First-principles data

Crystal, Case, Theory, "Highest occupied level of the slab (before the step, relative to vacuum) [eV]", "Lowest unoccupied level of the slab (before the step, relative to vacuum) [eV]", "Change in the cell's outward dipole (at the transition state, from the surface before the step) [e Å]"
fluorinated anatase TiO2(101) with terminal F at 5.2 per nm² and bridging F at 5.2 per nm², "etch step *TiF2 + HCl(g) → *TiF2-Cl + H (on 1 O) (HCl splitting its H-Cl bond), simulation box with 1.16 nm² in-plane area", r²SCAN+rVV10, -9.69, -6.76, -0.03